1. AlWO4 (space group C2/m): r²SCAN shear modulus of elasticity 154 GPa, modulus of elasticity in tension 387 GPa
2. Cs2Cd4ZnSnSe8 (space group C2/c): r2SCAN+rVV10 shear modulus of elasticity 11 GPa, modulus of elasticity in tension 30 GPa
3. copper(II) titanate (space group Cc): r2SCAN+U shear modulus of elasticity 54 GPa, modulus of elasticity in tension 146 GPa
4. PbSnS2 (space group Pmc21): r2SCAN+rVV10 shear modulus of elasticity 21 GPa, modulus of elasticity in tension 54 GPa